{"formula": "monoclinic CuGaMo₂O₈", "sg": "No. 15", "xc": "DFT-HSE06", "calculated band gap [eV]": 1.20}
{"formula": "orthorhombic MgCrAs", "sg": "No. 38", "xc": "DFT-r2SCAN", "calculated band gap [eV]": 0.00}
{"formula": "tetragonal Nb₃Au₂", "sg": "No. 139", "xc": "DFT-r2SCAN", "calculated band gap [eV]": 0.00}
{"formula": "orthorhombic Y₂TiO₅", "sg": "No. 62", "xc": "DFT-r2SCAN", "calculated band gap [eV]": 3.86}
{"formula": "rhombohedral aluminum carbide", "xc": "DFT-r2SCAN", "calculated band gap [eV]": 1.70, "observed": "band gap 3.0 eV (approximate value)"}
{"formula": "half-Heusler HfNiSn", "sg": "F-43m", "xc": "HSE06+D3", "calculated band gap [eV]": 0.50, "observed": "band gap 0.22 eV (half-Heusler, approximate, undoped)"}
{"formula": "rhombohedral CdAlSbTe", "sg": "No. 160", "xc": "DFT-HSE06", "calculated band gap [eV]": 1.62}
{"formula": "trigonal tripotassium sodium disulfate (K₃Na(SO₄)₂)", "sg": "No. 164", "xc": "DFT-HSE06", "calculated band gap [eV]": 7.46}
{"formula": "CaCu2O4", "sg": "I41/a", "xc": "DFT-HSE06", "calculated band gap [eV]": 2.29}
{"formula": "half-Heusler TiRhSb", "sg": "No. 216", "xc": "DFT-r2SCAN", "calculated band gap [eV]": 0.94}
{"formula": "tetragonal Ag₂CdSnTe₄", "sg": "No. 82", "xc": "DFT-HSE06", "calculated band gap [eV]": 0.77}
{"formula": "tetragonal MnAl₂Te₄", "sg": "No. 121", "xc": "r2SCAN+rVV10", "calculated band gap [eV]": 1.41}